Relaxed structures from a DFT study of a Si vacancy near the interface of HfO2/SiO2 on Si0.75Ge0.25(001) strained to Si

They can include metastable forms and reference structures, such as a clean host or a free molecule. Learned potentials proposed many of the starting structures, and made any amorphous part.

A periodic cell (Ge22H4Hf33O130Si99, charge -2), relaxed in r2SCAN:
288
Lattice="10.8885 0 0 0 10.8885 0 1.0626 -0.3853 38.1647" pbc="T T T"
O 2.756 2.836 0.084
Si 3.881 4.019 0.247
Si 1.483 7.449 0.287
Si 9.813 8.449 0.275
Si 3.942 9.446 0.265
Si 1.565 1.75 0.384
Si 7.572 7.166 0.379
Si 9.073 3.628 0.548
Si 7.473 1.812 0.566
O 9.529 9.917 1.005
Ge 5.66 8.248 1.482
Si 5.587 2.875 1.619
Si 2.751 5.75 1.58
Ge 2.741 0.052 1.656
Si 8.51 0.052 1.813
Ge 10.901 2.786 1.783
Ge 8.344 5.488 1.841
Si 9.895 7.073 2.849
Si 4.218 1.454 2.939
Si 1.321 9.361 2.869
Ge 1.459 4.303 3.008
Si 4.275 6.905 2.982
Ge 6.923 9.656 3.02
Si 6.864 4.174 3.117
Si 9.741 1.374 3.272
Ge 8.352 8.178 4.341
Si 2.881 8.314 4.309
Si 5.54 0.13 4.386
Ge 2.852 2.814 4.353
Si 5.554 5.554 4.45
Si 10.984 5.66 4.385
Si 0.267 10.83 4.434
Si 8.291 2.815 4.45
Si 1.552 6.922 5.701
Si 9.68 9.584 5.748
Si 1.521 1.41 5.789
Si 6.93 1.44 5.755
Si 4.196 4.182 5.761
Si 9.692 4.213 5.767
Si 6.956 6.891 5.804
Si 4.228 9.612 5.769
Ge 8.313 0.066 7.129
Ge 5.555 2.794 7.129
Si 11.042 2.805 7.133
Ge 2.851 5.554 7.148
Ge 11.031 8.207 7.125
Si 2.914 0.112 7.162
Si 8.339 5.547 7.161
Si 5.603 8.262 7.163
Si 9.69 1.44 8.513
Si 1.495 4.165 8.532
Ge 6.947 4.184 8.536
Si 4.264 6.884 8.54
Ge 1.512 9.625 8.525
Si 4.247 1.436 8.579
Si 9.681 6.869 8.574
Si 6.967 9.595 8.556
Si 5.646 0.087 9.928
Si 10.987 0.063 9.9
Ge 8.309 2.76 9.943
Si 2.899 2.855 9.892
Si 5.581 5.532 9.941
Si 11.046 5.508 9.934
Ge 2.906 8.235 9.949
Si 8.325 8.248 9.935
Si 1.508 1.451 11.125
Si 9.66 4.169 11.277
Si 1.512 6.861 11.325
Si 6.947 6.888 11.279
Si 4.325 9.615 11.282
Si 6.959 1.397 11.395
Si 4.262 4.17 11.353
Si 9.654 9.603 11.351
Ge 2.911 0.158 12.505
Ge 11.016 2.714 12.544
Ge 8.293 5.53 12.687
Si 2.929 5.584 12.705
Ge 5.641 8.241 12.748
Si 11.05 8.235 12.684
Si 8.295 0.03 12.802
Si 5.615 2.783 12.758
Ge 1.525 4.116 13.899
Si 1.608 9.641 13.882
Si 4.247 1.375 14.073
Si 9.736 1.366 14.071
Si 9.703 6.895 14.084
Si 6.95 4.147 14.156
Si 4.202 6.947 14.191
Ge 6.998 9.57 14.357
Si 2.606 2.538 15.235
Si 10.875 5.255 15.239
Si 0.513 0.221 15.309
Si 8.676 3.015 15.321
Si 3.225 8.806 15.349
Si 5.012 10.461 15.403
Si 5.812 5.792 15.451
Si 8.213 7.871 15.633
O 1.533 1.419 15.776
O 9.773 4.148 15.831
O 7.02 6.795 15.92
H 0.746 5.865 16.354
O 3.059 3.319 16.596
O 8.136 2.236 16.666
O 11.156 10.288 16.728
H 5.233 0.006 16.816
O 2.438 8.672 16.829
O 5.116 5.407 16.888
O 8.866 8.088 17.146
Si 1.245 9.389 17.677
Si 2.584 3.394 18.131
O 6.447 3.538 18.131
Si 7.846 2.722 18.174
O 1.055 3.982 18.247
O 10.018 5.924 18.202
Si 5.298 4.664 18.294
Si 9.764 7.517 18.37
O 11.19 8.28 18.397
O 9.213 3.474 18.675
O 2.679 1.922 18.776
O 3.808 4.241 18.817
Si 10.491 4.495 18.817
O 1.945 10.276 18.846
O 7.48 1.479 19.125
O 5.935 5.594 19.469
Si 2.062 0.761 19.692
O 8.989 7.749 19.815
O 0.562 1.278 20.075
O 6.674 10.059 20.156
Si 7.539 0.538 20.419
O 10.729 4.719 20.396
O 9.13 0.236 20.634
O 2.927 0.558 21.043
Si 6.396 5.178 20.967
Si 10.394 1.017 21.24
O 7.839 4.516 21.238
Si 9.198 7.978 21.406
Hf 6.013 8.779 21.478
O 5.296 4.141 21.6
O 6.401 6.644 21.69
O 7.07 1.205 21.808
O 3.259 5.734 21.83
O 10.374 8.928 21.777
Hf 9.724 4.443 21.999
O 10.036 2.398 22.088
O 4.164 8.204 22.051
O 7.862 8.56 22.243
O 2.867 3.116 22.335
O 9.325 6.561 22.251
O 1.563 7.674 22.321
Si 3.9 4.343 22.356
O 11.051 0.256 22.514
Si 3.026 7.161 22.54
O 5.4 10.254 22.743
Hf 3.164 1.003 22.952
O 11.306 4.785 23.316
Hf 0.706 9.208 23.305
Hf 7.595 6.611 23.513
O 2.6 9.928 23.457
Hf 6.592 0.822 23.7
O 4.915 1.928 23.756
O 1.607 1.78 23.899
O 3.853 4.579 24.012
O 6.487 4.976 23.98
Hf 10.45 1.504 24.144
O 8.875 4.835 24.123
O 8.424 1.944 24.176
O 3.362 7.181 24.213
O 5.894 7.585 24.222
Hf 1.863 3.794 24.341
Hf 4.454 9.167 24.3
O 11.481 7.793 24.832
Hf 10.447 5.998 24.908
O 10.655 10.561 24.908
O 8.752 7.419 24.964
O 6.249 10.113 25.049
O 3.743 0.291 25.228
Hf 7.516 3.572 25.181
Hf 5.06 5.885 25.154
O 11.021 3.038 25.428
O 1.401 5.445 25.633
O 6.598 1.634 25.711
Hf 4.561 2.151 25.901
O 2.739 2.969 26.058
O 5.603 3.969 26.086
Hf 2.18 7.276 26.181
O 3.741 8.732 26.202
O 6.729 6.217 26.487
O 3.78 5.978 26.67
O 8.624 9.726 26.695
O 9.814 5.952 26.78
Hf 6.836 10.598 26.923
O 1.482 0.727 27.005
Hf 8.321 7.54 26.964
O 1.304 9.073 27.04
Hf 10.542 10.372 26.973
O 8.019 3.71 27.068
Hf 3.041 10.424 27.088
O 9.948 1.406 27.192
Hf 0.965 2.666 27.332
O 4.725 0.827 27.516
O 6.512 8.768 27.712
Hf 6.538 4.863 28.066
O 1.992 6.871 28.236
O 9.991 7.901 28.194
O 7.298 1.085 28.35
O 10.416 3.864 28.355
O 2.269 3.746 28.473
Hf 8.906 2.446 28.551
O 4.937 3.607 28.607
Hf 3.405 5.425 28.666
O 8.044 6.128 28.716
Hf 9.979 5.799 28.935
O 5.253 6.334 29.006
O 2.791 9.685 29.044
O 10.643 10.288 29.045
Hf 0.855 8.459 29.155
Hf 5.635 1.828 29.384
O 0.953 1.811 29.497
O 7.331 3.419 29.569
Hf 5.79 8.281 29.555
O 5.452 10.442 29.831
O 3.758 1.451 30.038
O 11.126 6.863 30.254
O 9.31 1.825 30.431
Hf 2.39 2.912 30.358
O 2.94 5.045 30.541
O 7.401 8.155 30.525
Hf 3.644 10.319 30.7
Hf 10.931 0.437 30.772
O 9.581 4.605 30.872
O 4.423 8.418 31.03
O 0.924 9.297 31.058
O 5.875 2.455 31.399
Hf 7.966 3.175 31.58
O 1.981 0.784 31.753
O 1.082 3.582 31.801
Si 10.614 4.417 32.096
Si 7.773 8.321 32.094
O 3.529 3.301 32.211
O 7.13 4.865 32.239
O 9.236 7.739 32.273
Hf 11.227 7.804 32.342
O 2.432 7.14 32.43
O 9.91 0.09 32.459
O 7.54 9.865 32.482
Hf 2.556 5.105 32.639
Si 4.857 2.533 32.686
O 11.3 5.717 32.744
O 7.801 1.625 32.774
O 3.233 9.767 32.85
O 6.569 7.512 32.919
O 4.288 1.035 33.01
O 4.768 5.886 33.029
Si 8.432 0.187 33.119
Hf 4.103 7.883 33.125
Si 2.768 0.405 33.161
O 9.767 3.507 33.178
Si 6.406 5.86 33.256
O 5.447 3.261 34.01
O 11.138 8.802 34.042
O 1.932 0.713 34.464
O 2.671 5.048 34.586
O 8.233 0.013 34.73
O 7.143 5.731 34.698
Si 9.996 3.363 34.867
O 3.472 7.529 34.944
O 9.242 7.377 35.148
O 11.531 2.834 35.173
O 11.796 6.731 35.294
O 8.81 2.425 35.377
O 9.626 4.841 35.361
Si 10.758 7.966 35.384
O 3.499 2.444 35.455
Si 2.461 6.358 35.533
Si 1.962 1.893 35.606
Si 5.105 2.78 35.568
Si 8.5 6.006 35.583
O 6.213 1.574 35.715
Si 7.812 1.194 35.766
O 5.352 3.834 36.775
O 10.889 8.645 36.828
O 1.842 1.232 37.062
O 2.592 6.048 37.096
O 8.066 6.097 37.117
H 5.572 9.65 37.18
O 8.159 0.749 37.258
H 10.612 3.613 37.357
O 3.776 8.071 37.971

A periodic cell (Ge22H4Hf33O130Si99, charge -2), relaxed in r2SCAN:
288
Lattice="10.8885 0 0 0 10.8885 0 1.0626 -0.3853 38.1647" pbc="T T T"
O 2.87 2.678 0.033
O 8.598 7.911 0.044
Si 9.907 8.914 0.113
Si 4.009 3.842 0.252
Si 3.974 9.451 0.286
Si 1.61 1.68 0.359
Si 7.337 6.93 0.411
Si 7.59 1.665 0.549
Si 9.124 3.543 0.557
O 1.694 6.352 0.77
Ge 5.602 8.17 1.504
Si 5.698 2.717 1.632
Si 2.853 5.497 1.599
Si 8.727 10.719 1.596
Ge 2.747 -0.006 1.688
Ge 0.079 2.712 1.772
Ge 8.379 5.392 1.852
Si 9.982 6.978 2.825
Si 4.286 1.351 2.943
Si 1.311 9.33 2.891
Ge 7.06 9.552 2.917
Si 4.262 6.82 2.983
Si 6.909 4.064 3.123
Ge 1.528 4.154 3.062
Si 9.787 1.22 3.172
Si 5.638 0.004 4.328
Ge 8.42 8.07 4.31
Si 2.867 8.227 4.302
Ge 2.929 2.69 4.387
Si 8.347 2.677 4.403
Si 0.138 5.55 4.381
Si 5.583 5.465 4.428
Si 0.298 10.777 4.456
Si 6.98 1.334 5.729
Si 9.737 4.089 5.743
Si 1.573 6.826 5.704
Si 4.284 9.508 5.721
Si 9.713 9.498 5.737
Si 1.562 1.326 5.81
Si 4.245 4.101 5.766
Si 6.997 6.807 5.772
Si 2.973 0.01 7.138
Ge 8.354 -0.024 7.125
Ge 5.61 2.701 7.109
Si 11.086 2.723 7.142
Si 8.378 5.447 7.123
Ge 2.889 5.472 7.145
Ge 11.061 8.123 7.119
Si 5.645 8.173 7.142
Si 9.73 1.353 8.509
Si 1.531 4.091 8.534
Ge 6.992 4.098 8.519
Si 4.305 6.805 8.529
Ge 1.559 9.537 8.509
Si 6.998 9.511 8.545
Si 4.288 1.352 8.558
Si 9.709 6.778 8.555
Si 5.682 0.01 9.916
Si 11.034 -0.02 9.888
Ge 8.35 2.682 9.934
Si 2.939 2.773 9.88
Si 5.623 5.449 9.925
Si 11.079 5.437 9.929
Ge 2.946 8.156 9.941
Si 8.359 8.163 9.921
Si 1.545 1.375 11.117
Si 4.299 4.096 11.341
Si 9.692 4.098 11.27
Si 1.545 6.792 11.317
Si 6.979 6.811 11.269
Si 4.357 9.547 11.273
Si 9.693 9.524 11.335
Si 6.993 1.326 11.383
Ge 2.947 0.09 12.504
Ge 11.05 2.643 12.533
Si 2.965 5.515 12.692
Ge 8.326 5.462 12.683
Ge 5.671 8.172 12.733
Si 11.086 8.166 12.68
Si 8.333 -0.041 12.784
Si 5.651 2.715 12.752
Ge 1.554 4.054 13.883
Si 1.635 9.581 13.882
Si 4.279 1.317 14.073
Si 9.76 1.305 14.061
Si 9.733 6.833 14.079
Si 6.975 4.088 14.153
Si 4.227 6.892 14.181
Ge 7.027 9.505 14.336
Si 2.633 2.486 15.23
Si 10.907 5.193 15.228
Si 0.539 0.168 15.3
Si 8.703 2.958 15.314
Si 5.836 5.744 15.443
Si 3.252 8.755 15.353
Si 5.048 10.4 15.393
Si 8.241 7.818 15.622
O 1.563 1.364 15.766
O 9.808 4.085 15.82
O 7.053 6.735 15.913
H 0.78 5.798 16.345
O 3.064 3.284 16.589
O 8.165 2.194 16.669
O 11.179 10.244 16.723
H 5.282 -0.063 16.807
O 2.473 8.646 16.842
O 5.12 5.386 16.878
O 8.887 8.061 17.134
Si 1.269 9.358 17.681
Si 2.595 3.368 18.126
O 6.474 3.537 18.102
Si 7.864 2.708 18.165
O 10.029 5.904 18.192
O 1.07 3.965 18.257
Si 5.312 4.645 18.284
Si 9.781 7.496 18.364
O 11.213 8.247 18.395
O 9.228 3.456 18.676
O 2.681 1.897 18.771
O 3.825 4.21 18.807
Si 10.504 4.48 18.819
O 1.946 10.256 18.858
O 7.474 1.48 19.125
O 5.935 5.577 19.465
Si 2.055 0.748 19.695
O 9.006 7.744 19.807
O 11.442 1.273 20.068
O 6.665 10.071 20.162
Si 7.53 0.549 20.425
O 10.726 4.72 20.398
O 9.12 0.252 20.65
Si 6.381 5.188 20.973
O 2.912 0.566 21.054
Si 10.389 1.034 21.242
O 7.826 4.533 21.255
Si 9.195 7.992 21.399
Hf 5.996 8.797 21.485
O 5.28 4.158 21.615
O 6.379 6.659 21.683
O 7.056 1.229 21.806
O 3.248 5.758 21.846
O 10.36 8.954 21.778
Hf 9.716 4.466 22.002
O 10.032 2.419 22.086
O 4.144 8.23 22.061
O 7.853 8.57 22.229
O 2.845 3.143 22.343
O 9.318 6.58 22.252
O 1.546 7.695 22.333
Si 3.885 4.364 22.372
O 11.053 0.286 22.52
Si 3.01 7.185 22.553
O 5.393 10.277 22.744
Hf 3.138 1.034 22.96
O 11.289 4.817 23.324
Hf 0.689 9.236 23.309
Hf 7.578 6.637 23.509
O 2.583 9.952 23.467
Hf 6.573 0.859 23.696
O 4.897 1.962 23.745
O 1.59 1.817 23.918
O 3.836 4.598 24.031
O 6.464 5.012 23.995
Hf 10.434 1.544 24.148
O 8.856 4.87 24.128
O 8.406 1.983 24.175
O 3.346 7.207 24.226
O 5.877 7.619 24.216
Hf 4.439 9.198 24.3
Hf 1.839 3.831 24.36
O 11.461 7.829 24.84
Hf 10.427 6.037 24.914
O 10.629 10.6 24.906
O 8.727 7.456 24.96
O 6.221 10.157 25.054
O 3.716 0.342 25.218
Hf 7.497 3.611 25.186
Hf 5.034 5.925 25.17
O 11 3.079 25.44
O 1.38 5.486 25.647
O 6.575 1.68 25.707
Hf 4.536 2.203 25.887
O 2.716 3.017 26.085
O 5.582 4.013 26.103
Hf 2.163 7.317 26.198
O 3.716 8.78 26.202
O 6.697 6.279 26.495
O 3.762 6.024 26.699
O 8.598 9.776 26.694
O 9.79 6.007 26.786
Hf 6.815 -0.231 26.922
O 1.448 0.782 27.004
Hf 8.298 7.592 26.96
O 1.278 9.125 27.036
Hf 10.518 10.427 26.969
O 7.993 3.772 27.07
Hf 3.01 10.483 27.074
O 9.916 1.458 27.193
Hf 0.948 2.725 27.36
O 4.685 0.9 27.512
O 6.479 8.829 27.705
Hf 6.507 4.927 28.073
O 9.966 7.956 28.198
O 7.261 1.151 28.347
O 1.971 6.934 28.256
O 10.385 3.924 28.361
Hf 8.873 2.503 28.543
O 2.236 3.827 28.507
O 4.904 3.696 28.636
Hf 3.382 5.492 28.722
O 8.019 6.186 28.72
Hf 9.951 5.854 28.941
O 5.236 6.404 29.026
O 2.752 9.765 29.034
O 10.617 10.349 29.036
Hf 0.826 8.52 29.155
Hf 5.6 1.903 29.383
O 0.932 1.889 29.496
Hf 5.765 8.354 29.546
O 7.305 3.482 29.57
O 5.423 10.521 29.824
O 3.727 1.542 30.049
O 11.091 6.922 30.264
O 9.283 1.892 30.423
Hf 2.353 2.998 30.403
O 7.384 8.237 30.506
O 2.903 5.112 30.6
Hf 3.612 10.402 30.679
Hf 10.907 0.505 30.755
O 9.562 4.665 30.899
O 4.379 8.489 31.001
O 0.882 9.355 31.053
O 5.84 2.524 31.398
Hf 7.938 3.24 31.578
O 1.949 0.869 31.74
O 1.054 3.638 31.862
Si 10.587 4.478 32.132
Si 7.741 8.363 32.081
O 7.06 4.922 32.218
O 3.498 3.379 32.275
O 9.176 7.723 32.278
Hf 11.178 7.844 32.322
O 9.891 0.164 32.431
O 2.392 7.194 32.435
O 7.534 9.906 32.484
Si 4.836 2.593 32.693
O 7.77 1.676 32.758
Hf 2.535 5.177 32.765
O 11.268 5.775 32.798
O 3.191 9.842 32.8
O 6.502 7.57 32.877
O 4.262 1.095 33.005
Si 8.42 0.244 33.096
Si 2.738 0.474 33.14
O 4.713 5.946 33.096
Hf 4.071 7.967 33.085
O 9.725 3.569 33.205
Si 6.363 5.923 33.248
O 5.449 3.298 34.02
O 10.987 8.9 33.971
O 1.907 0.769 34.447
O 8.264 0.072 34.708
O 2.592 5.305 34.727
O 7.144 5.808 34.661
Si 9.968 3.43 34.891
O 3.402 7.788 34.909
O 11.51 2.886 35.184
O 9.148 7.495 35.298
O 3.473 2.519 35.44
O 8.772 2.503 35.407
O 9.628 4.927 35.368
O 11.695 6.957 35.391
Si 10.641 8.187 35.383
Si 1.944 1.934 35.602
Si 5.102 2.779 35.56
Si 8.463 6.056 35.608
Si 2.394 6.675 35.648
O 6.194 1.554 35.679
Si 7.806 1.228 35.752
O 10.87 9.119 36.687
O 5.402 3.791 36.789
O 1.859 1.232 37.042
O 7.907 5.953 37.112
O 8.152 0.743 37.227
H 5.675 9.686 37.253
H 10.633 3.555 37.362
O 3.808 8.123 37.889
Si 2.431 7.25 37.972

A periodic cell (Ge22H4Hf33O130Si99, charge -2), relaxed in r2SCAN:
288
Lattice="10.8885 0 0 0 10.8885 0 1.0626 -0.3853 38.1647" pbc="T T T"
O 2.859 2.725 0.032
O 8.323 8.134 0.126
Si 1.629 1.695 0.345
Si 4.049 3.836 0.254
Si 2.053 7.115 0.331
Si 9.587 9.161 0.31
Si 4.182 9.344 0.327
Si 7.498 1.724 0.545
Si 9.083 3.53 0.542
Si 7.386 6.878 0.553
Ge 2.858 0.002 1.558
Si 5.679 2.755 1.631
Si 3.048 5.49 1.642
Si 0.259 7.936 1.648
Ge 0.074 2.724 1.741
Ge 5.665 8.082 1.692
Si 8.547 10.865 1.68
Ge 8.618 5.385 1.99
Si 4.263 1.387 2.938
Si 1.491 9.491 2.942
Ge 1.333 4.399 2.957
Ge 7.136 9.467 3.037
Si 6.928 4.114 3.104
Si 4.301 6.782 3.139
Si 9.744 1.305 3.19
Si 10.47 5.994 3.865
Ge 2.804 2.821 4.306
Si 5.61 -0.002 4.364
Si 8.303 2.731 4.434
Ge 8.603 7.918 4.423
Si 2.846 8.19 4.372
Si 5.638 5.461 4.517
Si 0.228 10.825 4.459
Si 1.294 6.831 5.531
Si 9.692 4.273 5.605
Si 6.923 1.378 5.733
Si 4.178 4.128 5.747
Si 1.519 1.407 5.77
Si 9.688 9.53 5.792
Si 4.222 9.551 5.75
Si 6.99 6.847 5.852
Si 11 2.831 7.043
Ge 2.735 5.528 7.015
Ge 8.291 0.027 7.126
Si 2.903 0.076 7.134
Ge 5.533 2.736 7.112
Ge 11.043 8.161 7.146
Si 8.348 5.462 7.156
Si 5.579 8.211 7.159
Si 9.679 1.435 8.46
Si 1.467 4.133 8.482
Ge 6.928 4.129 8.52
Si 4.185 6.827 8.469
Ge 1.519 9.589 8.521
Si 6.944 9.551 8.547
Si 4.232 1.387 8.565
Si 9.666 6.817 8.564
Si 5.63 0.044 9.92
Si 10.97 0.046 9.857
Ge 8.292 2.716 9.926
Si 2.873 2.823 9.855
Si 5.531 5.49 9.886
Si 11.035 5.467 9.918
Ge 2.899 8.192 9.935
Si 8.302 8.197 9.919
Si 1.485 1.423 11.1
Si 6.902 6.843 11.245
Si 4.235 4.136 11.324
Si 9.64 4.133 11.258
Si 1.495 6.825 11.308
Si 4.31 9.573 11.273
Si 9.636 9.575 11.315
Si 6.944 1.359 11.38
Ge 2.886 0.125 12.48
Ge 10.996 2.682 12.529
Si 5.593 2.752 12.733
Ge 8.259 5.493 12.659
Si 2.911 5.55 12.689
Ge 5.623 8.201 12.735
Si 11.028 8.206 12.657
Si 8.281 -0.008 12.783
Ge 1.503 4.087 13.885
Si 1.582 9.612 13.864
Si 4.223 1.346 14.048
Si 9.714 1.335 14.057
Si 6.924 4.114 14.14
Si 9.672 6.867 14.053
Si 4.182 6.914 14.181
Ge 6.982 9.534 14.339
Si 2.588 2.511 15.222
Si 10.845 5.229 15.213
Si 0.493 0.194 15.295
Si 8.652 2.985 15.307
Si 3.204 8.78 15.331
Si 5.794 5.764 15.441
Si 4.994 10.432 15.375
Si 8.198 7.841 15.62
O 1.517 1.39 15.762
O 9.746 4.124 15.812
O 7.008 6.76 15.91
H 0.707 5.847 16.331
O 3.043 3.29 16.585
O 8.123 2.214 16.664
O 11.139 10.268 16.72
H 5.214 -0.022 16.789
O 2.428 8.663 16.821
O 5.101 5.387 16.883
O 8.853 8.06 17.134
Si 1.232 9.375 17.669
Si 2.572 3.375 18.121
O 6.442 3.528 18.127
Si 7.838 2.708 18.169
O 1.046 3.969 18.243
O 10.006 5.909 18.205
Si 5.288 4.648 18.29
Si 9.753 7.502 18.363
O 11.18 8.263 18.388
O 9.206 3.457 18.671
O 2.661 1.905 18.774
O 3.797 4.218 18.808
Si 10.482 4.479 18.814
O 1.923 10.262 18.846
O 7.47 1.474 19.132
O 5.917 5.579 19.47
Si 2.042 0.748 19.691
O 8.985 7.746 19.813
O 11.431 1.267 20.077
O 6.655 10.061 20.171
Si 7.521 0.539 20.431
O 10.717 4.701 20.395
O 9.11 0.233 20.655
O 2.905 0.554 21.047
Si 6.381 5.175 20.971
Si 10.379 1.015 21.248
O 7.826 4.516 21.247
Si 9.189 7.977 21.404
Hf 5.997 8.778 21.491
O 5.282 4.141 21.612
O 6.385 6.642 21.691
O 7.05 1.211 21.819
O 3.247 5.739 21.844
O 10.362 8.929 21.786
Hf 9.713 4.445 22.001
O 10.025 2.398 22.096
O 4.146 8.209 22.06
O 7.852 8.555 22.243
O 2.854 3.12 22.344
O 9.315 6.56 22.252
O 1.548 7.676 22.34
Si 3.887 4.347 22.367
O 11.042 0.259 22.525
Si 3.013 7.165 22.554
O 5.391 10.254 22.76
Hf 3.146 1.008 22.953
O 11.292 4.787 23.326
Hf 0.692 9.213 23.316
Hf 7.583 6.614 23.514
O 2.587 9.934 23.471
Hf 6.578 0.827 23.712
O 4.898 1.928 23.766
O 1.596 1.786 23.911
O 3.84 4.582 24.025
O 6.473 4.983 23.992
O 8.861 4.842 24.133
Hf 10.439 1.514 24.15
O 8.411 1.95 24.188
O 3.35 7.188 24.228
O 5.881 7.592 24.224
Hf 4.441 9.175 24.316
Hf 1.849 3.801 24.355
O 11.467 7.804 24.849
Hf 10.433 6.007 24.916
O 10.645 10.575 24.922
O 8.736 7.427 24.968
O 6.232 10.121 25.073
O 3.727 0.296 25.249
Hf 7.504 3.58 25.192
Hf 5.045 5.894 25.164
O 11.008 3.043 25.443
O 1.387 5.453 25.644
O 6.583 1.644 25.722
Hf 4.546 2.158 25.91
O 2.725 2.98 26.075
O 5.591 3.98 26.098
Hf 2.164 7.285 26.2
O 3.726 8.739 26.22
O 6.712 6.236 26.496
O 3.766 5.99 26.685
O 8.614 9.742 26.707
O 9.803 5.969 26.79
Hf 6.825 10.612 26.944
O 1.472 0.74 27.026
Hf 8.31 7.554 26.97
Hf 10.534 10.388 26.985
O 8.007 3.724 27.08
O 1.292 9.085 27.061
Hf 3.03 10.433 27.106
O 9.939 1.421 27.22
Hf 0.953 2.679 27.351
O 4.712 0.843 27.533
O 6.512 8.781 27.74
Hf 6.526 4.88 28.07
O 9.979 7.914 28.211
O 1.967 6.876 28.257
O 7.285 1.108 28.365
O 10.405 3.886 28.376
O 2.26 3.757 28.495
Hf 8.895 2.466 28.573
O 4.928 3.625 28.617
Hf 3.392 5.438 28.683
O 8.03 6.146 28.722
Hf 9.964 5.82 28.95
O 5.241 6.348 29.02
O 2.78 9.696 29.068
O 10.633 10.301 29.059
Hf 0.839 8.474 29.182
Hf 5.623 1.854 29.396
O 0.941 1.833 29.513
O 7.322 3.45 29.588
Hf 5.788 8.282 29.58
O 5.449 10.452 29.842
O 3.751 1.474 30.059
O 11.092 6.885 30.289
Hf 2.374 2.93 30.383
O 9.302 1.85 30.451
O 2.939 5.062 30.56
O 7.389 8.124 30.569
Hf 3.651 10.332 30.713
Hf 10.918 0.453 30.779
O 9.551 4.641 30.905
O 4.426 8.43 31.059
O 0.895 9.316 31.083
O 5.855 2.502 31.409
Hf 7.943 3.218 31.604
O 1.965 0.813 31.759
O 1.061 3.646 31.813
Si 10.584 4.459 32.132
Si 7.731 8.34 32.138
O 3.5 3.328 32.253
O 7.119 4.894 32.323
O 2.412 7.161 32.432
O 9.195 7.778 32.376
Hf 11.184 7.829 32.376
O 9.892 0.071 32.457
O 7.493 9.897 32.468
Si 4.841 2.562 32.697
Hf 2.52 5.135 32.661
O 7.792 1.645 32.769
O 11.252 5.761 32.802
O 3.219 9.789 32.856
O 4.282 1.055 33.004
O 6.531 7.546 32.977
Si 8.412 0.2 33.103
O 4.755 5.904 33.138
Si 2.761 0.429 33.159
O 9.754 3.521 33.201
Hf 4.07 7.898 33.161
Si 6.403 5.895 33.346
O 5.451 3.272 34.02
O 11.169 8.689 34.137
O 1.929 0.73 34.461
O 2.49 5.143 34.601
O 8.249 0.016 34.713
O 7.176 5.807 34.775
Si 9.98 3.372 34.892
O 3.403 7.573 34.977
O 11.514 2.827 35.187
O 8.773 2.447 35.389
O 3.488 2.491 35.443
O 9.652 4.867 35.371
O 9.254 7.417 35.445
Si 1.96 1.908 35.603
Si 5.113 2.754 35.564
Si 2.447 6.396 35.638
Si 10.757 8.08 35.589
Si 7.796 1.184 35.748
O 6.185 1.511 35.662
Si 8.518 5.995 35.719
O 11.802 6.869 35.81
O 5.446 3.76 36.786
O 10.905 9.11 36.84
O 1.877 1.211 37.044
O 2.861 5.879 37.097
O 8.121 0.718 37.233
O 8.034 5.826 37.248
H 10.564 3.552 37.342
H 5.928 9.573 37.318
O 4.156 7.874 37.923
